Calculated properties

1. MoMnN (C2/c): PET-OMat-S (machine-learned potential) energy relative to the I-4m2 ordering -48.51 meV atom⁻¹
2. cubic lanthanum sesquioxide, +2.4% biaxial strain parallel to (111), zero out-of-plane strain: DFT (r2SCAN) E_strained − E_unstrained 16.84 meV atom⁻¹, mean in-plane stress σ_∥ (positive = tensile) 5.745 GPa
3. diindium trioxide (In2O3) (P-3m1): HSE06@PBE calculated minimum direct energy gap 2.187 eV [experimental value: In2O3 (Ia-3): optical gap = 3.7 eV]
4. GaAl2N3 (P3m1), +0.5% equibiaxial strain in (0001): DFT (PBE) a-axis length 3.173 Å, lattice parameter c 15.26 Å, density ρ 4.137 g/cc, mean NN distance 1.921 Å, shortest bond length from N to its first coordination sphere 1.911 Å, distance from N to its farthest first-shell neighbor 1.991 Å
5. BaNdV2O5 (P4/mmm): r2SCAN+rVV10 (remark: doubtful) density of states within about 0.2 eV of the Fermi energy 0.615 states/eV per atom
6. chromium(III) tantalate (CrTaO4) (Cmmm): DFT (PBEsol) net magnetization 0.50 μB/atom
7. Ba2RuSnO6 (Fm-3m): DFT (PBE) density of states within about 0.2 eV of the Fermi energy 0.454 states/eV per atom, near-E_F spin polarization -87.35 %, max. atomic spin moment m_s 1.521 μ_B
8. MnFePdNi5 (Amm2), +3% equibiaxial strain in (001): PET-OMat-S (machine-learned potential) atomic volume 12.1 Å³/atom